DFT results

r2SCAN+rVV10 gives orthorhombic CoO(OH) in Pnma an E$_{f}$ of -1.3 eV/atom.
HSE06+D3 predicts that trigonal Cu$_{2}$VTe$_{2}$ in P$\bar{3}$m1 has an E$_{f}$ of -0.4 eV/atom.
r2SCAN gives C15 CuBe$_{2}$ an E$_{f}$ of -0.1 eV/atom.
PBEsol gives MgZr2H6 in P-3m1 an E$_{f}$ of -0.5 eV/atom.
r2SCAN+rVV10 gives trigonal NaY$_{6}$Bi$_{2}$MgTe$_{6}$ in P3m1 an E$_{f}$ of -1.4 eV/atom.
r2SCAN+rVV10 predicts that tetragonal HfAu$_{2}$ in I4/mmm has an E$_{f}$ of -0.6 eV/atom.
r2SCAN predicts that tetragonal Cu$_{2}$ZnO$_{2}$ in P4$_{1}$2$_{1}$2 has an E$_{f}$ of -0.9 eV/atom.
r2SCAN+D4 gives monoclinic Ge$_{2}$SeS in P2$_{1}$/m an E$_{f}$ of -0.2 eV/atom.